First-principles data

Within r2SCAN meta-GGA, Sr5Nb3VO15 (P3m1, #156) (remark: doubtful: the cell and its end members may not have kept one structure) is found to have an alloy formation enthalpy from the P-3m1 parent compounds Sr5Nb4O15 and Sr5V4O15 of -6.844 meV/atom. Within HSE06 hybrid DFT, Sr5NbV3O15 (P3m1, #156) (remark: doubtful: the cell and its end members may not have kept one structure) is found to have an alloy formation enthalpy from the P-3m1 parent compounds Sr5Nb4O15 and Sr5V4O15 of -13.67 meV/atom.